{"formula": "α-cristobalite SiO₂(101) at a hydroxyl coverage of 4.9 nm⁻² (one OH per silanol Si)", "case": "reaction La-O-H* + SiCl4 → La-O-SiCl3* + HCl (next cycle's ligand exchange; following O-H* + LaCp3 → O-La(C5H5)2* + CpH and then O-La(C5H5)2* + H2O → O-La(C5H5)(OH)* + CpH and then O-La(C5H5)(OH)* + H2O → O-La(OH)2* + CpH; the grafted La is bonded to two O and two OH of the surface), simulation cell of area 1.63 nm²", "xc": "transition-state theory on RPBE//r²SCAN+rVV10", "remark": "r2SCAN+rVV10 missed its lab check on barriers; a lower path may exist; the starting surface has a lower form", "lg k, k in s⁻¹, for barrier crossing from an intermediate at 100 °C": 8.8, "lg k, k in s⁻¹, for barrier crossing from an intermediate at 200 °C": 9.7, "lg k, k in s⁻¹, for barrier crossing from an intermediate at 300 °C": 10.2, "lg k, k in s⁻¹, for barrier crossing from an intermediate at 400 °C": 10.6}